DFT results

Crystal, Space group, Method, Remark, Energy of mixing from Pd4Ag3 and Pd4Hg3 in the Immm structure [meV/atom]
orthorhombic Ag2HgPd4, Immm, DFT-LDA, doubtful: it includes the strain energy of another functional's geometry, -2.101